Calculated properties

r²SCAN gives YCuF5 (C2/c, no. 15) (evaluated at temperature T = 300 K) a lattice thermal conductivity within one 100 nm grain (a) of 3.3 W/(m K), a lattice thermal conductivity within one 100 nm grain (b) of 1.5 W/(m K) and a lattice thermal conductivity within one 100 nm grain (c) of 2.7 W/(m K).

r2SCAN+SOC predicts that holes in TiRuRhGa (F-43m, no. 216) (remark: The undoped crystal's own electrons and holes change the coefficient by 10 μV/K or more up to 10²⁰ per cm³ at 300 K, up to 10²⁰ at 600 K and up to 10²⁰ at 900 K, and the second set's often at heavier doping and lower temperature too. Those values, of which some even have their sign reversed, hang on the overlap, and on giving electrons and holes the same relaxation time. HSE06 gives these bands a gap of 0.09 eV) has a Seebeck coefficient at 900 K (doping 1e+18 per cm³) of -9 μV/K, a Seebeck coefficient at 900 K (doping 1e+19 per cm³) of -7 μV/K, a Seebeck coefficient at 900 K (doping 1e+20 per cm³) of 7 μV/K and a Seebeck coefficient at 900 K (doping 1e+21 per cm³) of 56 μV/K.

r2SCAN+rVV10 gives BiI3 (P-31m, no. 162) (evaluated at temperature T = 300 K) a cubic forces at classical thermal displacements percent of harmonic of 23, a four phonon percent of heat carrying phonons scattering of 14 and a tunnelling percent of conductivity of 14.

r²SCAN gives KHSiO3 (Cmce, no. 64) (remark: has imaginary modes) a most imaginary phonon frequency of -798 cm-1, a highest phonon frequency of 2812 cm-1 and a highest longitudinal phonon frequency at gamma of 2793 cm-1.